At the r²SCAN+SOC level, an Y dopant on a La site in CGe₂La₂Ru₂ (space group C2/m) (substitution level 1/8) shows a density of states within about 0.4 eV of the Fermi level of 0.473 states/eV per atom.